Calculated properties

1. O-precovered Ru(0001) (0.25 ML, hcp sites, 2×2), surface Ru atom (bonded to 9 Ru, and to Br of the adsorbate; 1.2 Å below the adsorbate-free surface's top heavy atom; one of 2 alike) beside reacted TiBr4 (split into Br3Ti (on O and Ru) and Br (on Ru)), coverage 0.99 per nm²: PBEsol ΔSCF on r2SCAN+rVV10 geometries (remark: its lab check passed, but had no case like this; other products may be lower) Ru 3d5/2 binding energy (referenced to the Fermi level, calibrated to one measured line) 279.62 eV, XPS chemical shift of Ru 3d5/2 from the substrate component -0.37 eV